Q: What does HSE06 hybrid DFT give for Al on Si's site in BeSiAsP in Cc?
A: The charge-state transition level (0/-) referenced to the VBM is 0.05 eV and the charge-state transition level (0/-) under the CBM is 1.66 eV.

Q: What does HSE06 hybrid DFT give for O vacancy in Ba2TiSi2O8 in P4bm (site 2a at 0 0 0.78) (remark: further charges may be stable)?
A: The charge-state transition level (2+/+) referenced to the VBM is 3.78 eV, the charge-state transition level (2+/+) under the CBM is 2.07 eV, the charge-state transition level (+/0) referenced to the VBM is 4.83 eV and the charge-state transition level (+/0) under the CBM is 1.02 eV.

Q: What does HSE06 hybrid DFT give for substitutional N on the O site in IMoO$_{6}$Rb in Pna2$_{1}$, #33 (on the 4a site, fractional coordinates 0.06, 0.52, 0.97) (remark: further charges may be stable)?
A: The charge-state transition level (3+/-) referenced to the VBM is 1.98 eV and the charge-state transition level (3+/-) under the CBM is 1.78 eV.

Q: What does DD-RSH-CAM give for substitutional F on the Se site in AuBaLaSe$_{2}$Te in Cmcm, #63?
A: The charge-state transition level (+/-) referenced to the VBM is 1.45 eV and the charge-state transition level (+/-) under the CBM is 0.48 eV.

Q: What does r2SCAN with HSE06 band edges give for substitutional Si on the Al site in AlNbO$_{6}$Sr$_{2}$ in Fm-3m, #225 (remark: further charges may be stable)?
A: The charge-state transition level (+/0) referenced to the VBM is 3.94 eV and the charge-state transition level (+/0) under the CBM is 0.57 eV.

Q: What does DD-RSH-CAM give for a H interstitial in α-B$_{3}$NdO$_{6}$ (remark: 4f levels left out)?
A: The charge-state transition level (+/-) referenced to the VBM is 5.22 eV and the charge-state transition level (+/-) under the CBM is 4.36 eV.

Q: What does r2SCAN with HSE06 band edges give for substitutional Li on the Mg site in 1:2 ordered perovskite Ba$_{3}$MgO$_{9}$Ta$_{2}$?
A: The charge-state transition level (0/-) referenced to the VBM is 0.67 eV and the charge-state transition level (0/-) under the CBM is 4.19 eV.

Q: What does DD-RSH-CAM give for a N vacancy defect in C$_{18}$H$_{15}$CrNO$_{3}$ in P-1, #2 (remark: further charges may be stable)?
A: The charge-state transition level (0/-) referenced to the VBM is 3.50 eV and the charge-state transition level (0/-) under the CBM is 2.27 eV.

Task: estimate the HSE06 hybrid DFT result for interstitial Y in Y2OS2 in P21/c.
Answer: charge-state transition level (0/-) referenced to the VBM 3.45 eV and charge-state transition level (0/-) under the CBM 0.13 eV

Q: What does HSE06 hybrid DFT give for Sn on In's site in InTa(PO4)2(SO4) in Cc?
A: The charge-state transition level (+/0) referenced to the VBM is 4.19 eV, the charge-state transition level (+/0) under the CBM is 0.85 eV, the charge-state transition level (0/-) referenced to the VBM is 4.32 eV and the charge-state transition level (0/-) under the CBM is 0.73 eV.

Q: What does r2SCAN with HSE06 band edges give for antisite O on the S sublattice in AsAuOS in P2$_{1}$, #4 (on the 2a site, fractional coordinates 0.22, 0.2, 0.81)?
A: The charge-state transition level (0/2-) referenced to the VBM is 2.13 eV and the charge-state transition level (0/2-) under the CBM is 0.74 eV.

Task: estimate the HSE06 hybrid DFT result for Te on Cd's site in CdBeTe2 in I-42d.
Answer: charge-state transition level (-/2-) referenced to the VBM 1.87 eV and charge-state transition level (-/2-) under the CBM 0.86 eV

Q: What does HSE06 hybrid DFT give for a H interstitial in Au$_{3}$NbTe$_{4}$ in P-43m, #215?
A: The charge-state transition level (+/-) referenced to the VBM is 0.38 eV and the charge-state transition level (+/-) under the CBM is 1.20 eV.

Task: estimate the r2SCAN with HSE06 band edges result for substitutional Li on the Zn site in CdCu$_{4}$S$_{8}$Sn$_{2}$Zn in P-42m, #111.
Answer: charge-state transition level (0/-) referenced to the VBM 0.06 eV and charge-state transition level (0/-) under the CBM 1.07 eV

Q: What does HSE06 hybrid DFT give for an Al vacancy defect in Al$_{3}$InN$_{4}$ in Cm, #8 (on the 2a site, fractional coordinates 0.75, 0, 0.09) (remark: further charges may be stable)?
A: The charge-state transition level (-/2-) referenced to the VBM is 1.72 eV, the charge-state transition level (-/2-) under the CBM is 1.78 eV, the charge-state transition level (2-/3-) referenced to the VBM is 2.23 eV and the charge-state transition level (2-/3-) under the CBM is 1.28 eV.

Task: estimate the HSE06 hybrid DFT result for substitutional Li on the Cd site in CdMgTe$_{2}$ in Cm, #8 (on the 2a site, fractional coordinates 0.5, 0, 0.5) (remark: further charges may be stable).
Answer: charge-state transition level (+/-) referenced to the VBM 0.17 eV and charge-state transition level (+/-) under the CBM 2.22 eV

Task: estimate the HSE06 hybrid DFT result for antisite As on the Zn sublattice in As$_{4}$Cu$_{6}$S$_{12}$Zn$_{3}$ in R3, #146 (remark: further charges may be stable).
Answer: charge-state transition level (+/-) referenced to the VBM 0.63 eV and charge-state transition level (+/-) under the CBM 1.01 eV

Q: What does HSE06 hybrid DFT give for the complex formed by substitutional Mn on the Ga site and a H interstitial in wurtzite GaN in P6$_{3}$mc, #186?
A: The charge-state transition level (2+/+) referenced to the VBM is 0.22 eV, the charge-state transition level (2+/+) under the CBM is 2.97 eV, the charge-state transition level (+/0) referenced to the VBM is 1.08 eV and the charge-state transition level (+/0) under the CBM is 2.11 eV.

Q: What does r2SCAN+rVV10 with HSE06 band edges give for a H interstitial in AlGa$_{7}$Sb$_{8}$ in F-43m, #216?
A: The charge-state transition level (+/-) referenced to the VBM is 0.32 eV and the charge-state transition level (+/-) under the CBM is 0.61 eV.

Q: What does HSE06 hybrid DFT give for antisite vanadium on the Bi sublattice in zircon-type BiO$_{4}$V?
A: The charge-state transition level (-/2-) referenced to the VBM is 3.32 eV and the charge-state transition level (-/2-) under the CBM is 0.42 eV.

Q: What does r2SCAN with HSE06 band edges give for substitutional Se on the As site in loellingite As$_{2}$Fe?
A: The charge-state transition level (+/0) referenced to the VBM is 0.63 eV and the charge-state transition level (+/0) under the CBM is 0.68 eV.

Q: What does r2SCAN with HSE06 band edges give for substitutional Cl on the O site in titanite-type CaGe$_{2}$O$_{5}$ in C2/c, #15 (at (0.19, 0.44, 0.93), Wyckoff 8f) (remark: further charges may be stable)?
A: The charge-state transition level (+/-) referenced to the VBM is 3.96 eV and the charge-state transition level (+/-) under the CBM is 0.66 eV.

Q: What does r2SCAN with HSE06 band edges give for substitutional Cl on the O site in NASICON-type O$_{12}$P$_{3}$RbSn$_{2}$ (at (0.09, 0.86, 0.7), Wyckoff 18f)?
A: The charge-state transition level (+/-) referenced to the VBM is 4.56 eV and the charge-state transition level (+/-) under the CBM is 1.14 eV.

Task: estimate the HSE06 hybrid DFT result for substitutional Li on the Mg site in MgO$_{6}$Ta$_{2}$ in Pbcn, #60 (remark: further charges may be stable).
Answer: charge-state transition level (0/-) referenced to the VBM 0.73 eV and charge-state transition level (0/-) under the CBM 5.03 eV